When H⁻ formation from gaseous SiH(NH2)3 by electron-induced ion-pair dissociation, leaving Si(NH2)3⁺ is calculated with r2SCAN-D4//ωB97X-D3(BJ) (remark: not checked against measurements), the thermodynamic energy threshold E_thr at 0 K is 8.61 eV.
When the production of NH2⁻ plus Bi(NH2) by dissociative attachment of a free electron to vapor-phase Bi(NH2)2 is calculated with CCSD(T)//ωB97X-D3(BJ) (remark: not checked against measurements), the thermodynamic energy threshold E_thr at 0 K is 1.20 eV.